Calculated properties

* BaSrAg2Se2F2 [P4mm, tetragonal]: r2SCAN rms displacement along one axis at 298 K (Ag) 0.148 Å, rms displacement along one axis at 298 K (Ba) 0.096 Å, rms displacement along one axis at 298 K (Sr) 0.102 Å, rms displacement along one axis at 298 K (Se) 0.105 Å, rms displacement along one axis at 298 K (F) 0.110 Å